At the r2SCAN meta-GGA level, YCuAl$_2$ [Cmcm] shows a CIELAB lightness of 72, a redness (a*) of 0.00, a b* of 0.00 and a C* value in CIELAB color space of 0.00.

According to r2SCAN meta-GGA, NaBa$_3$PaO$_6$ [R$\bar{3}$c] has a m$_h$ (∥ ab) of 5.3 m₀ and a m$_h$* along c of 8.6 m₀.

At the r2SCAN meta-GGA level, IrPt$_5$Zn$_6$ [P2/m] shows a Drude plasma energy ħΩ_p of 6.68 eV, a Fermi velocity v$_F$ (rms) of 9.91 ×10⁵ m/s, an electrical resistivity times electron MFP of 11.4 ×10⁻¹⁶ Ω m², a plasma frequency along the direction where it is lowest of 5.96 eV, a largest intraband plasma frequency of 7.75 eV and a ρλ product along the best axis of 8.65 ×10⁻¹⁶ Ω m².

According to r²SCAN+rVV10, La$_5$Zn$_2$O$_2$ [Ima2] has a V$_{zz}$ at the Zn nucleus of 3.02 ×10²¹ V/m², a quadrupole asymmetry parameter for zinc of 0.49, a modulus of the zinc nuclear quadrupole coupling e²Qq/h of 8.90 MHz and a frequency of the uppermost Zn NQR line of 2.56 MHz.